{"formula": "C₁₄H₈Fe₂N₆O₄S₄", "sg": "P1̄", "case": "at 2 GPa", "xc": "r2SCAN+D3(BJ)", "remark": "doubtful", "mh* (harmonic average over directions) [m0]": 2.672}